DFT results

According to HSE06 at r2SCAN's lattice, an interstitial H atom (H(i)) in carbon (space group Fd-3m) (q = +1, point group C1, approximately C2) has an average H–C bond length (2 bonds of the defect H, 96-site supercell, single k-point) of 1.148 Å.